First-principles data

GW (G0W0 from PBE) run on Ga2SeS (P-3m1) finished: theoretical band gap = 2.08 eV